Calculated properties

We ran r²SCAN on ScMg2Rh4In (P4/mmm) and found that its worst-axis ρ0λ is 14.8 ×10⁻¹⁶ Ω m².
We ran HSE06 on Na2IrBr6 (P-31m) and found that its calculated Eg^dir is 0.77 eV.
We ran r2SCAN+rVV10 on CuAuSe2 (C2/m) and found that its Im ε_inter at ħω = 0.5 eV is 0.07, its Im ε_inter at ħω = 0.75 eV is 5.9, its Im ε_inter at ħω = 1 eV is 29, its Im ε_inter at ħω = 1.25 eV is 29, its Im ε_inter at ħω = 1.5 eV is 18 and its Im ε_inter at ħω = 2 eV is 17.
When Y6Si2PTe3 (C2/m) is calculated with r2SCAN+rVV10, the DOS at EF with SOC is 0.20 per eV per atom.
We ran r²SCAN on TaNiIr (Cmcm) and found that its free-carrier plasma frequency is 4.16 eV, its vF,rms is 4.28 ×10⁵ m/s, its bulk resistivity × electron mean free path is 13.1 ×10⁻¹⁶ Ω m², its lowest free-carrier plasma energy is 2.76 eV, its ωp,max is 5.00 eV and its ρ0λ along the best axis is 9.15 ×10⁻¹⁶ Ω m².
When BaMgAlSi2 (I-4m2) is calculated with r²SCAN, the Ba 5p orbital occupancy per atom is 6.0, the Ba 5p-band center vs. EF (occupied states) is -13.59 eV, the Al 3p orbital occupancy per atom is 2.3, the Al 3p-band center vs. EF (occupied states) is -4.01 eV, the Si 3p orbital occupancy per atom is 3.5 and the Si 3p-band center vs. EF (occupied states) is -2.78 eV.
When Ti3Ag2 (I4/mmm) is calculated with r²SCAN, the 3d-projected local density of states at the Fermi level per eV per titanium atom is 0.86 and the 4d-projected local density of states at the Fermi level per eV per silver atom is 0.047.
When RbYbO2 (R-3m) is calculated with r²SCAN, the C11 is 200 GPa, the C12 is 53.4 GPa, the C13 is 37.6 GPa, the C33 is 167 GPa, the C44 is 35.6 GPa and the C14 is 6.2 GPa.